## Y4BSeS2 [Imma], Imma site ordering, fraction of unlike pairs = 46%
HSE06 results
remark: doubtful: it includes the strain energy of another functional's geometry
relative energy E_rel (reference: Cmmm ordering): 45.70 meV per atom

## Co6FeMn [Pmmm]
r2SCAN results
remark: doubtful
relative energy E_rel (reference: Cmmm ordering): 0.782 meV per atom

## Cd3MgO4 [Cmmm], Imma ordering
r2SCAN results
relative energy E_rel (reference: Cmmm ordering): 0.000 meV per atom

## Sc4Te3Se [Pm-3m], Imma site ordering, fraction of unlike pairs = 50%
MS-B86bl results
remark: doubtful: it includes the strain energy of another functional's geometry
relative energy E_rel (reference: Cmmm ordering): 47.43 meV per atom

## Ga2SbAs [Ima2]
PBEsol+D3 results
remark: doubtful: it includes the strain energy of another functional's geometry
relative energy E_rel (reference: Cmmm ordering): 13.70 meV per atom

## PbNa2I4 [Imma], Imma site ordering, fraction of unlike pairs = 62%
LDA results
remark: doubtful: it includes the strain energy of another functional's geometry
relative energy E_rel (reference: Cmmm ordering): 44.16 meV per atom

## IrMn2O4 [Imma], Imma site ordering, fraction of unlike pairs = 62%
LDA results
remark: not the ground state; doubtful: it includes the strain energy of another functional's geometry
relative energy E_rel (reference: Cmmm ordering): 104.0 meV per atom

## Pb4SSeTe2 [Imma], Imma site ordering, fraction of unlike pairs = 46%
PET-OMat-S (machine-learned potential) results
relative energy E_rel (reference: Cmmm ordering): -36.26 meV per atom

## Al2Zn2Ti2Hf [Cm], Cm site ordering, fraction of unlike pairs = 50%
r²SCAN+SOC results
remark: doubtful: it includes the strain energy of another functional's geometry
relative energy E_rel (reference: Cmmm ordering): 1.643 meV per atom

## GaTaO4 [Immm]
r²SCAN+D3(BJ) results
remark: doubtful: it includes the strain energy of another functional's geometry
relative energy E_rel (reference: Cmmm ordering): 31.36 meV per atom

## Ba3CaTe2Se2 [Pm]
PBEsol results
relative energy E_rel (reference: Cmmm ordering): -38.65 meV per atom

## Bi2SnCaO8 [Cmm2]
mBEEF results
remark: doubtful: it includes the strain energy of another functional's geometry
relative energy E_rel (reference: Cmmm ordering): 7.295 meV per atom

## Sc4CSeS2 [Imma], Imma order with 46% unlike pairs
HSE06 results
remark: doubtful: it includes the strain energy of another functional's geometry
relative energy E_rel (reference: Cmmm ordering): 64.35 meV per atom

## Cu5AuAg2 [Amm2]
MACE-MPA-0 (machine-learned potential) results
relative energy E_rel (reference: Cmmm ordering): -7.609 meV per atom

## Pt5Co2Fe [Amm2]
PET-OMat-S (machine-learned potential) results
relative energy E_rel (reference: Cmmm ordering): -12.48 meV per atom

## Al3RuNi [Cmcm]
OFR2 results
remark: doubtful: it includes the strain energy of another functional's geometry
relative energy E_rel (reference: Cmmm ordering): 19.43 meV per atom